First-principles data

1. K3Pd2F12 (P-4m2): r2SCAN meta-GGA maximum atomic magnetic moment μ_max 0.20 μ_B, μ_0M_s 0.04 T, magnitude of the spin polarization at the Fermi level 98 %, energetic preference for ferromagnetism over the lowest-lying alternative ordering 4 meV per magnetic atom
2. LiMgAs (F-43m): HSEsol calculated E_g (direct) 2.51 eV, density 3.06 g cm⁻³, E_hull (compound itself excluded from the hull) -89 meV per atom
3. K3Pb2Cl8 (P-1): r2SCAN+rVV10 calculated E_g (direct) 0.42 eV
4. Heusler Mn2VAl (Fm-3m): DFT (PBE) maximum atomic magnetic moment μ_max 1.39 μ_B, μ_0M_s 0.47 T, magnitude of the spin polarization at the Fermi level 97 %; vs experimental value: ordered moment = 1.5 μB (L21, for Mn, 298 K, neutron powder diffraction), saturation moment per atom = 0.455 μB (L2_1)
5. Fe6Pd6Pt (R-3): DFT (PBE) density 10.61 g cm⁻³, E_hull (compound itself excluded from the hull) 58 meV per atom, E_coh per atom 4.45 eV per atom, N(E_F) 0.77 per eV per atom
6. C2N4S2 (C2/m): r2SCAN+D4 density 1.89 g cm⁻³, E_hull (compound itself excluded from the hull) 379 meV per atom
7. Th2NiC2 (I4/mmm): r2SCAN+rVV10 density 10.50 g cm⁻³, E_hull (compound itself excluded from the hull) -58 meV per atom, E_coh per atom 7.08 eV per atom, N(E_F) 0.27 per eV per atom
8. Na2TiCl4 (Pbam): r2SCAN+U maximum atomic magnetic moment μ_max 1.57 μ_B, μ_0M_s 0.00 T, energetic preference for ferromagnetism over the lowest-lying alternative ordering -8 meV per magnetic atom
9. La2Ir5B4 (Fmmm): DFT (PBE) density 13.23 g cm⁻³, E_hull (compound itself excluded from the hull) -32 meV per atom, E_coh per atom 7.09 eV per atom, N(E_F) 0.29 per eV per atom
10. Cs2NaP7 (P1): HSEsol calculated E_g (direct) 2.76 eV, density 2.89 g cm⁻³, E_hull (compound itself excluded from the hull) 39 meV per atom
11. Mn4OF6 (P4_2/nmc): r2SCAN+U density 4.39 g cm⁻³, E_hull (compound itself excluded from the hull) 3 meV per atom
12. arsenopyrite-type FeAsTe: r2SCAN meta-GGA E_f 0.00 eV per atom